First-principles data

Q: What does r2SCAN+rVV10 give for Pt(MeCp)Me3 adsorbed on bare Ir(111) (adsorbed as the whole molecule, 0.98 per square nanometre)?
A: The shortest interfacial C-Ir bond, adsorbate C to substrate Ir is 2.13 Å, the largest change in d(Pt–C) from the free to the adsorbed molecule is 0.400 Å, the largest change in d(C–C) from the free to the adsorbed molecule is 0.107 Å and the largest change in d(C–H) from the free to the adsorbed molecule is 0.034 Å.